{"formula": "Cs2K2Cd4AsP3", "sg": "Cm", "xc": "DFT-r2SCAN", "softest optical mode frequency at q = 0 (negative if unstable) [cm^-1]": 42.62}